Computed values

When BaSb2O4 [C2/m] (at 300 K) is calculated with r2SCAN+rVV10, the median mean free path Λ of thermal energy carriers is 13 nm, the median v_g (heat carriers) is 1.8 km s⁻¹ and the thermal-conductivity-weighted median phonon lifetime is 7.1 ps.

When rhombohedral perovskite LaCuO3 is calculated with r2SCAN, the rate of change of the top mode's frequency with pressure is 6.9 cm-1/GPa, the Grüneisen parameter γ_i of the highest-wavenumber mode is 2.04, the lowest Grüneisen parameter among modes from 50 cm-1 upward is -1.18 and the K_0 is 176 GPa.

When conduction-band electrons in Na4B2O5 [C2/c] is calculated with HSE06 with spin–orbit coupling, the Seebeck coefficient (1e+18 cm⁻³ doping, 300 K) is -412 uV/K, the Seebeck coefficient (1e+19 cm⁻³ doping, 300 K) is -220 uV/K and the Seebeck coefficient (1e+20 cm⁻³ doping, 300 K) is -72 uV/K.

We ran r2SCAN with spin–orbit coupling on BaSn2 [P-3m1] (remark: The undoped crystal's own electrons and holes change the coefficient by 10 μV/K or more up to 10¹⁹ per cm³ at 300 K, up to 10²⁰ at 600 K and up to 10²⁰ at 900 K, and the second set's often at heavier doping and lower temperature too. Those values, of which some even have their sign reversed, hang on the overlap, and on giving electrons and holes the same relaxation time. r2SCAN can close a real gap. HSE06 gives these bands no gap) and found that its intrinsic electrical conductivity in the a direction divided by the relaxation time at 300 K is 7.4 ×10¹⁸ per Ω m s, its intrinsic electrical conductivity in the a direction divided by the relaxation time at 600 K is 17 ×10¹⁸ per Ω m s, its intrinsic electrical conductivity in the a direction divided by the relaxation time at 900 K is 27 ×10¹⁸ per Ω m s, its intrinsic c-axis conductivity per unit relaxation time (σ_c/τ) at T = 300 K is 2.8 ×10¹⁸ per Ω m s, its intrinsic c-axis conductivity per unit relaxation time (σ_c/τ) at T = 600 K is 5.6 ×10¹⁸ per Ω m s and its intrinsic c-axis conductivity per unit relaxation time (σ_c/τ) at T = 900 K is 9.2 ×10¹⁸ per Ω m s.

We ran r2SCAN on Li2Cu2TeO6 [C2/m] and found that its total magnetic moment per atom is 0.00 μB/atom.

We ran r2SCAN on gallium arsenate [I41md] and found that its √⟨u²⟩ per Cartesian component for Ga at 298 K is 0.059 Å, its √⟨u²⟩ per Cartesian component for As at 298 K is 0.055 Å and its √⟨u²⟩ per Cartesian component for O at 298 K is 0.067 Å.

When MgCdTe2 [Pmn21] is calculated with HSE06, the ε_inf is 5.85, the refractive index (RI) is 2.42, the n_max − n_min is 0.025, the sub-gap reflectivity R is 0.172 and the α_el is 20.1 Å³ per formula unit.

When conduction-band electrons in CaLa2PdO6 [P21/c] is calculated with r2SCAN with spin–orbit coupling, the Seebeck coefficient (1e+18 cm⁻³ doping, 600 K) is -802 uV/K, the Seebeck coefficient (1e+19 cm⁻³ doping, 600 K) is -603 uV/K, the Seebeck coefficient (1e+20 cm⁻³ doping, 600 K) is -406 uV/K and the Seebeck coefficient (1e+21 cm⁻³ doping, 600 K) is -212 uV/K.